DFT results

| Compound | Symmetry | System | Theory | Remark | Result | measured |
|---|---|---|---|---|---|---|
| additional rhodium atom in the amorphous GeSe matrix | - | mean over cells' lowest sites | HSE06 on r2SCAN geometries | not checked against measurements; a learned potential made the glass; charge or spin leaves the guest in some cells | (−/0) charge transition level above the VBM 0.75 eV | - |
| an extra Co atom in amorphous SiOₓ with x = 1.75 | - | mean over cells' lowest sites | PBEsol on r2SCAN geometries | not checked against measurements; the glass is a bond-switching model; this method may prefer other sites | (−/0) charge transition level above the VBM 3.19 eV | - |
| As2Se3 | C2/m | Ca_As, on the 4i site with 6 Se neighbours at a mean 2.68 Å | r2SCAN+rVV10 with HSE06 band edges + a hydrogenic model with r2SCAN's band mass | this method missed its lab check | (−/0) charge transition level above the VBM 0.00 eV; (−/0) charge transition level below the CBM 1.06 eV | - |
| B-Nb2O5 | - | W_i | HSE06 | a lower state may be missing; spin-orbit coupling matters here, and is left out; less sure for a partly filled d or f shell; the host's gap is unsure; the guest may have taken a host atom's site; this method missed its lab check | (2+/4+) charge transition level above the VBM 3.35 eV; (2+/4+) charge transition level below the CBM 0.73 eV | - |
| ordered Ga0.5Al0.5Sb | P-4m2 | vanadium on the aluminum site, an ordered alloy | r2SCAN+rVV10 with HSE06 band edges | spin-orbit coupling matters here, and is left out; less sure for a partly filled d or f shell; a charge may not be stable; this method missed its lab check | (−/0) charge transition level above the VBM 0.98 eV; (−/0) charge transition level below the CBM 0.11 eV | - |
| extra Co atom in organosilicate glass (SiCOH), CH2 bridge fraction 25% | - | mean over cells' lowest sites | DD-PBE0 on r2SCAN geometries | not checked against measurements; the glass is a bond-switching model | (+/2+) charge transition level above the VBM 3.23 eV; (0/+) charge transition level above the VBM 4.67 eV; (−/0) charge transition level above the VBM 6.43 eV | - |
| 4H-SiC | P6_3mc | (Si_C + F_i) complex, on the hexagonal site of C, net spin 1 μB at charge 0 and 0 μB at charge -1 | r2SCAN | one charge is never the lowest (negative U); this method missed its lab check | (−/0) charge transition level above the VBM 0.88 eV; (−/0) charge transition level below the CBM 1.73 eV | - |
| Ga3AlP4 | P-43m | Si on Ga's site, an ordered alloy | HSE06 | a less sure level; may be too deep; this method missed its lab check | (0/+) charge transition level above the VBM 2.08 eV; (0/+) charge transition level below the CBM 0.21 eV | - |
| zirconium oxide ZrO2 | Pca2_1 | Nb_Zr | r2SCAN with HSE06 band edges | less sure for a partly filled d or f shell; the carriers may be the host's own; a charge may not be stable; the host's gap may be too narrow; this method missed its lab check | (4−/−) charge transition level above the VBM 5.12 eV; (4−/−) charge transition level below the CBM 0.38 eV | - |
| α-quartz SiO2 | - | (C_O + Li_i) complex, net spin 1 μB at charge +2 and 2 μB at charge +1, in a metastable form at charge +2 | HSE06 | one charge is never the lowest (negative U); it has rearranged away from the named sites; the pair isn't bound at some charges | (+/2+) charge transition level above the VBM 0.80 eV; (+/2+) charge transition level below the CBM 7.02 eV | - |
| ZB InP | - | Mn_In, net spin 4 μB at charge 0 and 5 μB at charge -1 | HISS | this method missed its lab check | (−/0) charge transition level above the VBM 0.14 eV; (−/0) charge transition level below the CBM 1.59 eV | InP (F-43m): defect level above the valence band = 220 meV (for Mn, acceptor, substitutional on In site, photo-ionization absorption), defect level above the valence band = 0.27 eV (for Mn, acceptor) |
| monoclinic Ga2O3 | - | Pd_Ga, on the Ga site with 6 O neighbours at a mean 2.00 Å, net spin 1 μB at charge 0 and 2 μB at charge -1 | DD-r2SCAN | - | (−/0) charge transition level above the VBM 3.51 eV; (−/0) charge transition level below the CBM 2.03 eV | - |